At the Stillinger-Weber (force field) level, CdSe₃Te₂Zn₄ (space group No. 8) (biaxial ε_∥ = +0.8%, (001) plane) shows an E_strain of 1.101 meV atom⁻¹ and a mean biaxial stress (tension positive) of 0.851 GPa.